First-principles data

crystal & symmetry & case & method & remark & E$_{form}$ [eV/atom] & expt. \\
\hline
SnIrSe & No. 14 & - & PET-OMat-S (machine-learned potential) & - & -0.4 & - \\
chalcopyrite CuInSe2 & I-42d & - & DFT-PBEsol & - & -0.4 & formation enthalpy -200 kJ/mol \\
CuBSeS & I212121 & 1 + 1 superlattice & hybrid DFT (HSE06) & - & -0.3 & - \\
Al$_3$CuNiCo & No. 51 & superlattice with a 2 + 2 repeat & SevenNet-0 (machine-learned potential) & - & -0.5 & - \\
SnAuBa & No. 62 & - & DFT (LDA) & doubtful: it includes the strain energy of another functional's geometry & -0.7 & - \\
CuCeSi & No. 194 & - & DFT (r2SCAN) & doubtful: it includes the strain energy of another functional's geometry & -0.6 & - \\
NiLaSiN & No. 129 & - & SevenNet-0 (machine-learned potential) & - & -1.0 & - \\
Zn$_2$Mg$_2$S$_2$SeTe & No. 25 & superlattice with a 1 + 1 repeat & DFT (r2SCAN) & - & -1.1 & - \\
SrSe$_2$Te & No. 113 & - & hybrid DFT (HSE06) & - & -1.1 & - \\
dipalladium silicide & No. 225 & - & PET-OMat-S (machine-learned potential) & - & -0.6 & Pd2Si (P-62m): formation enthalpy -240.2 kJ/mol \\
CuAl & Pm-3m & - & DFT (r2SCAN) & - & -0.2 & CuAl (C2/m): formation enthalpy -9.8 kcal/mol, or -0.212 eV/atom (298 K) \\
MgSr$_3$Se$_2$S$_2$ & No. 99 & superlattice with a 2 + 2 repeat & SCAN+rVV10 & doubtful: it includes the strain energy of another functional's geometry & -2.1 & - \\
Bi$_4$Pb$_2$ZnMg & No. 123 & superlattice with a 1 + 1 repeat & MS-B86bl & doubtful: it includes the strain energy of another functional's geometry & 0.1 & - \\
SnMgPbTe$_3$ & No. 156 & - & PET-OMat-S (machine-learned potential) & - & -0.5 & - \\
BaAu2Al2 & P4/nmm & - & DFT-PBEsol & - & -0.6 & - \\
SnThS$_3$ & No. 11 & - & MACE-MPA-0+D3(BJ) (machine-learned potential) & - & -1.5 & - \\